Simulation summary

Calculations on BaAgIn3 [I4mm] with DFT-r2SCAN yield a small-sphere absorption in water over the 400–700 nm range of 17 μm²/μm³ and a small-sphere absorption in water over the 700–1350 nm range of 5.7 μm²/μm³.
Calculations on Bi2 Rh2 Sr1 [#11] with DFT-r2SCAN yield a hyperbolic bandwidth of 0.00 eV and an avg. Im ε_inter for λ from 800 to 2500 nm of 36.